DFT results

We ran r2SCAN meta-GGA on an O atom (bonded to 4 Zn at 1.89 to 2.00 Å) in amorphous form of InGaZnO4 (melt-quench model no. 1, without defects) (remark: such values missed their lab check; a learned potential made the glass) and found that its nuclear quadrupole coupling constant C_Q of ¹⁷O is -2.39 MHz and its EFG asymmetry parameter η is 0.19.